r2SCAN meta-GGA gives LuNi4Sn (F-43m) a mean atoms-in-molecules (AIM) charge on Lu of 1.55 e, a mean atoms-in-molecules (AIM) charge on Ni of -0.42 e and a mean atoms-in-molecules (AIM) charge on Sn of 0.13 e.

r2SCAN+U predicts that monoclinic MnCrF$_4$ (P2$_1$/c) has a NN Cr–F separation of 1.96 Å and a NN Mn–F separation of 2.07 Å.

r2SCAN+rVV10 gives triclinic C$_{16}$H$_{20}$Br$_6$N$_6$O$_2$Re (P-1) a magnetisation μ$_{0M}$ of 0.057 T.

r2SCAN meta-GGA gives rhombohedral In$_3$Ga$_8$Sn (R3m) a Ga 4p orbital occupancy per atom of 1.8, a Ga 4p-band center vs. E$_F$ (occupied states) of -4.31 eV, a Sn 5s orbital occupancy per atom of 1.6, a Sn 5s-band center vs. E$_F$ (occupied states) of -6.07 eV, a Sn 5p orbital occupancy per atom of 2.0 and a Sn 5p-band center vs. E$_F$ (occupied states) of -3.24 eV.

r2SCAN+U+rVV10 predicts that monoclinic HgMn$_2$SnCl$_8$ (P2/m) has a Hg 5d orbital occupancy per atom of 10, a barycentre of the filled part of the Hg 5d band referenced to the valence band edge E$_v$ of -6.40 eV, a Mn 3d orbital occupancy per atom of 5.2, a barycentre of the filled part of the Mn 3d band referenced to the valence band edge E$_v$ of -3.54 eV, a Sn 5s orbital occupancy per atom of 2.0 and a barycentre of the filled part of the Sn 5s band referenced to the valence band edge E$_v$ of -4.57 eV.

r2SCAN+U gives rhombohedral AgFeO$_3$ (R-3) an average volume per atom of 11 Å^3/atom.

r2SCAN meta-GGA predicts that Fr2KYF6 (Fm-3m) has a bandgap (r2SCAN, SOC not included) of 7.19 eV.

r2SCAN meta-GGA gives GaAl3 (Pmmm) a second-order elastic constant C$_{44}$ of 27.9 GPa, a second-order elastic constant C$_{55}$ of 19.5 GPa and a second-order elastic constant C$_{66}$ of 30.9 GPa.

r2SCAN+rVV10 gives orthorhombic La$_3$InSb (Fmmm) a main component V$_{zz}$ of the EFG tensor at In of -4.63 ×10²¹ V/m², an asymmetry parameter of the electric field gradient at In of 0.04, a magnitude of C$_Q$(In) of 86.5 MHz, a highest In NQR frequency of 14.4 MHz, a main component V$_{zz}$ of the EFG tensor at Sb of 5.16 ×10²¹ V/m² and an asymmetry parameter of the electric field gradient at Sb of 0.30.

r2SCAN meta-GGA predicts that orthorhombic NiCu$_5$Al$_6$ (Cmmm) has a mean atoms-in-molecules (AIM) charge on Ni of -2.04 e, a mean atoms-in-molecules (AIM) charge on Cu of -1.51 e and a mean atoms-in-molecules (AIM) charge on Al of 1.60 e.

r2SCAN meta-GGA predicts that SrPd5 (P6/mmm) (remark: metallic, and in good metals electrons carry most of the heat) has an electronic part of the thermal conductivity at room temperature derived from the electrical resistivity via the W–F law of 36 W m-1 K-1, a ratio of bulk modulus to shear modulus of 2.47, a longitudinal sound velocity of 4.49 km/s, a shear wave velocity of 2.30 km/s, an average speed of sound of 2.58 km/s, a Debye temperature of 290 K and a minimum lattice contribution to the thermal conductivity of 0.72 W m-1 K-1.

HSE06 hybrid DFT gives rhombohedral Na$_2$TeI$_6$ (R-3) a theoretical band gap of 2.6 eV.